{"compound": "PtCu3", "space_group": "I4/mmm", "system": "(100) surface, 3.7 Å film", "method": "WC", "workfunction [eV]": 4.82}